Computed values

Task: estimate the r2SCAN+rVV10 result for Cm2Sb (space group #139).
Answer: electrons per atom (filled shells, Cm 6d) 2.3, band centre from the Fermi level (filled shells, Cm 6d) -2.23 eV, electrons per atom (filled shells, Cm 5f) 7.1, band centre from the Fermi level (filled shells, Cm 5f) -4.14 eV, electrons per atom (filled shells, Sb 5s) 1.4 and band centre from the Fermi level (filled shells, Sb 5s) -9.92 eV

Q: What does r2SCAN+U+rVV10 give for Cl5MnPbRb (space group #15)?
A: The net moment is 0.00 μB/atom.